Calculated properties

* BaGeTeO6 (P-6c2, no. 188): DD-r²SCANH computed E_gap 6.54 eV
* AgCuIn2Bi2 (F222, no. 22): MS0 computed E_gap 0.00 eV
* CsLiI2 (P4/nmm, no. 129), -1.5% [001] uniaxial strain: GW (G0W0@r²SCAN) computed E_gap 5.76 eV
* LaNbSe4 (C2/c, no. 15): r²SCAN computed E_gap 0.29 eV